a-InGaZnO₄ cooled at a rate of 270 × 10¹² K/s, O atom (bonded to 2 In, 1 Ga and 1 Zn at 1.91 to 2.30 Å), pristine structure from quench run 1 by r2SCAN with semicore states (remark: such values missed their lab check; a learned potential made the glass) -> C_Q (e²qQ/h) of ¹⁷O -2.55 MHz